First-principles data

crystal & space group & system & measured & functional & remark & result \\
\hline
SiC & P3m1 & at 2.5 GPa & SiC (phase not stated) at ambient pressure: band gap 3.0 eV (indirect, at low temperature) & HSE06 & - & computed band gap 2.68 eV \\
CoTi2 & Fm-3m & - & - & PET-OMat-S (machine-learned potential) & without LO-TO splitting & highest zone-center phonon frequency 270 cm⁻¹ \\